Calculated properties

BEEF-vdW gives Au₂CaLa₃Si₂ [P1, No. 1] (remark: doubtful: it includes the strain energy of another functional's geometry) an E_form of -0.68 eV per atom.